crystal; system; method; remark; result
amorphous SiO2 surface with a coverage of 4.1 OH/nm²; "etch step (*O)SiCl3 + HF(g) → *OH + SiCl3F(g) (HF breaking the last Si-O back bond; once the site has reacted with 2 HCl), at the silicon atom that originally has one 1.61 Å Si-O bond and 2.01, 2.03 and 2.04 Å Si-Cl bonds, losing the 1.61 Å bond, 1.45 nm² per cell"; transition-state theory on r2SCAN+rVV10; "this method missed its lab check on barriers; one patch of a glass that a learned potential made; one site of one small amorphous model; the surface is metastable, as it has a lower form"; "log10 of the rate of crossing the barrier in s⁻¹ (from the gas at 1 Torr, per free site, 250 °C) -4.2; log10 of the rate of crossing the barrier in s⁻¹ (from the gas at 1 Torr, per free site, 600 °C) -1.6; log10 of the rate constant of crossing the barrier in s⁻¹ (from the adsorbed state, 25 °C) -9.2; log10 of the rate constant of crossing the barrier in s⁻¹ (from the adsorbed state, 250 °C) 0.0; log10 of the rate constant of crossing the barrier in s⁻¹ (from the adsorbed state, 600 °C) 4.9"
otherwise H-covered Si(001)-2×1 with rebonded SB steps; reaction AsH3(g) → AsH2* + H* (dissociative adsorption) at the two atoms of the upper terrace's last dimer (bare Si and bare Si), 4.73 nm² cell; transition-state theory on rev-vdW-DF2//r2SCAN+rVV10; r2SCAN+rVV10 missed its lab check on barriers; "log10 of the rate of crossing the barrier in s⁻¹ (from the gas at 1 Torr, per free site, 400 °C) 3.1; log10 of the rate of crossing the barrier in s⁻¹ (from the gas at 1 Torr, per free site, 600 °C) 3.0; log10 of the rate of crossing the barrier in s⁻¹ (from the gas at 1 Torr, per free site, 800 °C) 2.9; log10 of the rate of crossing the barrier in s⁻¹ (from the gas at 1 Torr, per free site, 1000 °C) 2.9; log10 of the rate constant of crossing the barrier in s⁻¹ (from the adsorbed state, 400 °C) 9.9; log10 of the rate constant of crossing the barrier in s⁻¹ (from the adsorbed state, 600 °C) 10.5"
chlorine-passivated silicon (001) surface with 2×1 periodicity; "reaction H2(g) + Cl* → H* + HCl(g) (exchange with a surface group; the two bonds swap partners) at a surface Ge atom next to Ge, surface supercell of 2.36 nm²"; transition-state theory on RPBE//r2SCAN+rVV10; not checked against measurements; "log10 of the rate of crossing the barrier in s⁻¹ (from the gas at 1 Torr, per free site, 400 °C) -12.5; log10 of the rate of crossing the barrier in s⁻¹ (from the gas at 1 Torr, per free site, 600 °C) -8.7; log10 of the rate of crossing the barrier in s⁻¹ (from the gas at 1 Torr, per free site, 800 °C) -6.2; log10 of the rate of crossing the barrier in s⁻¹ (from the gas at 1 Torr, per free site, 1000 °C) -4.6"